Calculations on K5BiWO4 [R-3m, rhombohedral] with r2SCAN yield a theoretical Eg of 1.12 eV.
Calculations on RbBa4Sb3O [I4/mcm, tetragonal] with DD-r²SCANH with spin-orbit coupling yield a theoretical Eg of 1.83 eV.